Calculated properties

Ca2FePt3Ge4 (P-4m2) by DFT-r2SCAN → atomic volume 18.5 Å3/atom
YHfAg6 (Pmm2) by DFT-r2SCAN → atomic volume 19.0 Å3/atom
Mg2(SeO3)F2 (Pnma) by DFT-r2SCAN → atomic volume 11.7 Å3/atom
C12H12Cl3N2Sb (P-1) by r2SCAN+rVV10 → atomic volume 11.7 Å3/atom